Computed values

| crystal | symmetry | functional | result |
|---|---|---|---|
| Pt2PTe2 | P63/mmc | r2SCAN+rVV10 | mass per unit volume 10.5 g/cc |
| YScCu₃ | Cmcm | r²SCAN | Cu–Cu nearest-neighbor distance 2.42 angstrom; minimum Sc–Cu interatomic distance 2.70 angstrom; minimum Y–Cu interatomic distance 2.98 angstrom |
| AgNiP₄O₁₂ | C2/c | r2SCAN+U shifted to the HSE06 gap | calculated absorption edge offset above Eg 0.06 eV; E_onset (direct absorption, α = 10/μm) 3.24 eV; α_dir(589 nm) 0.00 per μm; limiting efficiency of a 0.5-micrometre-thick solar cell based on the direct absorption spectrum 11.6 % |
| Gd₂MgO₂Se₂ | P4₂/nmc | r2SCAN shifted to the HSE06 gap | E_onset (direct absorption, α = 1/μm) 3.75 eV; calculated absorption edge offset above Eg 0.40 eV; E_onset (direct absorption, α = 10/μm) 4.39 eV; α_dir(589 nm) 0.00 per μm; limiting efficiency of a 0.5-micrometre-thick solar cell based on the direct absorption spectrum 0.6 % |
| Cu2CoMn3(PO4)6 | P1 | r2SCAN+U | electric field gradient Vzz at Co 16.4 ×10²¹ V/m²; cobalt electric field gradient (EFG) asymmetry parameter 0.88; magnitude of CQ(Co) 167 MHz; highest Co NQR frequency 32.8 MHz |
| La₃NbSb₅ | P6₃/mcm | r2SCAN+rVV10 | average QTAIM atomic volume of La 22.7 Å³; average QTAIM atomic volume of Nb 17.1 Å³; average QTAIM atomic volume of Sb 32.7 Å³ |
| Cd₂Br₃F | C2/m | r2SCAN + SOC | valence-band spin splitting 0.00 meV; coefficient α of the SOC-induced valence-band spin splitting 0.00 eV Å; conduction-band spin splitting Δc 0.00 meV; CB spin-splitting coefficient α 0.00 eV Å |
| NaGaTeSe | Cc | r2SCAN+rVV10 shifted to the HSE06 gap | index of refraction at 589 nm for light polarized 10° from the c-axis 2.55; refractive index nearly perpendicular to (100) at a wavelength of 589 nm 2.71; refractive index along the b axis at 589 nm 2.73 |